Q: What does PBEsol give for hexagonal GaPd2 (space group P-62m)?
A: The density is 10.90 g/cm³, the mean distance to the nearest neighbour is 2.579 Å, the lattice constant a is 7.160 Å, the lattice constant c is 2.910 Å and the mean distance from the Pd site to its first shell of neighbours is 2.769 Å.

Task: estimate the PBEsol result for CsAgF2 (space group P4/mmm).
Answer: density 5.578 g/cm³, mean distance to the nearest neighbour 2.713 Å, lattice constant a 3.911 Å, lattice constant c 5.426 Å and mean distance from the Ag site to its 6 nearest neighbours 2.748 Å

Q: What does PBE give for tetragonal InLaSb (space group I41md)?
A: The density is 6.574 g/cm³, the mean distance to the nearest neighbour is 3.065 Å, the lattice constant a is 4.349 Å, the lattice constant c is 20.06 Å and the mean distance from the Sb site to its 7 nearest neighbours is 3.175 Å.

Q: What does PBEsol give for LiSbSe2 (space group Cm)?
A: The density is 5.162 g/cm³, the mean distance to the nearest neighbour is 2.646 Å, the lattice constant a is 5.675 Å, the lattice constant b is 5.655 Å, the lattice constant c is 5.748 Å and the β of the conventional cell is 91.18 °.

Q: What does rev-vdW-DF2 give for Mg2ZnO3 (space group P4/mmm)?
A: The density is 2.892 g/cm³, the mean distance to the nearest neighbour is 1.997 Å, the lattice constant a is 3.994 Å, the lattice constant c is 11.66 Å and the mean distance from the Mg site to its 4 nearest neighbours is 1.997 Å.

Q: What does PBE+D3(BJ) give for SbAlSe2Te (space group R3m)?
A: The density is 5.691 g/cm³, the mean distance to the nearest neighbour is 2.732 Å, the lattice constant a is 3.948 Å, the lattice constant c is 28.16 Å and the mean distance from the Al site to its 6 nearest neighbours is 2.718 Å.

Task: estimate the PBE result for hexagonal CdClHSe (space group P63mc).
Answer: density 3.858 g/cm³, mean distance to the nearest neighbour 2.142 Å, lattice constant a 4.260 Å, lattice constant c 12.48 Å and mean distance from the Se site to its first shell of neighbours 1.483 Å

Task: estimate the PBEsol result for monoclinic SbSe2 (space group C2/c).
Answer: density 5.608 g/cm³, mean distance to the nearest neighbour 2.698 Å, lattice constant a 15.82 Å, lattice constant b 5.532 Å, lattice constant c 7.568 Å and β of the conventional cell 90.30 °

Q: What does PBEsol give for fcc gold?
A: The density is 19.18 g/cm³, the mean distance to the nearest neighbour is 2.889 Å, the lattice constant a is 4.086 Å and the mean distance from the Au site to its 12 nearest neighbours is 2.889 Å.
In the lab, it shows a density of 19.3 g/cm³ (native gold) and a = 4.079 Å (fcc, 298 K, X-ray diffraction).

Q: What does PBEsol give for trigonal Cd3Hf2O9Sn (space group P3m1)?
A: The density is 7.784 g/cm³, the mean distance to the nearest neighbour is 2.069 Å, the lattice constant a is 5.684 Å, the lattice constant c is 7.296 Å and the mean distance from the Cd site to its 3 nearest neighbours is 2.329 Å.

Task: estimate the PBE result for Heusler Co2GaMn (space group Fm-3m) (-1.5% uniaxial strain along [110]).
Answer: density 8.675 g/cm³, mean distance to the nearest neighbour 2.461 Å, shortest distance from Ga to its first shell of neighbours 2.461 Å, longest distance from Ga to its first shell of neighbours 2.480 Å and mean transverse strain 0.477 %

Task: estimate the r2SCAN+D3(BJ) result for TiMoS4 (space group P-6m2).
Answer: density 4.086 g/cm³, mean distance to the nearest neighbour 2.413 Å, lattice constant a 3.243 Å, lattice constant c 12.14 Å and mean distance from the Ti site to its 6 nearest neighbours 2.408 Å

Q: What does PBEsol give for orthorhombic B2FePd (space group Imma)?
A: The density is 8.569 g/cm³, the mean distance to the nearest neighbour is 1.991 Å, the lattice constant a is 2.990 Å, the lattice constant b is 3.162 Å, the lattice constant c is 15.08 Å and the mean distance from the Pd site to its 7 nearest neighbours is 2.271 Å.

Q: What does PBE give for CuO2 (space group Fd-3m) (+2% biaxial strain in the (001) plane)?
A: The density is 4.424 g/cm³, the mean distance to the nearest neighbour is 1.913 Å, the shortest distance from Cu to its first shell of neighbours is 1.913 Å, the longest distance from Cu to its first shell of neighbours is 1.969 Å and the strain normal to the (001) plane is -2.744 %.

Task: estimate the PBE result for tetragonal BaI4Li2 (space group P-42m).
Answer: density 3.328 g/cm³, mean distance to the nearest neighbour 2.889 Å, lattice constant a 6.556 Å, lattice constant c 7.647 Å and mean distance from the Ba site to its 4 nearest neighbours 3.332 Å

Task: estimate the PBE result for monoclinic MoOsSe2Te2 (space group P2/m).
Answer: density 8.710 g/cm³, mean distance to the nearest neighbour 2.569 Å, lattice constant a 5.521 Å, lattice constant b 3.744 Å, lattice constant c 6.458 Å and β of the conventional cell 93.00 °